DFT results

| crystal | system | functional | distance from P to O (the 2 nearest O among the neighbors of P and of its starting site) [Å] | stretching force constant between P and O (the 2 nearest O among the neighbors of P and of its starting site) [eV/Å²] | distance from P to Sn (the nearest Sn among the neighbors of P and of its starting site) [Å] | stretching force constant between P and Sn (the nearest Sn among the neighbors of P and of its starting site) [eV/Å²] | distance from P to Sn (the 2nd to 3rd nearest Sn among the neighbors of P and of its starting site) [Å] | stretching force constant between P and Sn (the 2nd to 3rd nearest Sn among the neighbors of P and of its starting site) [eV/Å²] |
|---|---|---|---|---|---|---|---|---|
| rutile tin dioxide | P incorporated on the O sublattice, charge +3, P relaxed off the site, like an interstitial beside a vacancy | HSE06 | 1.63 | 20.2 | 2.39 | 15.6 | 3.10 | 1.8 |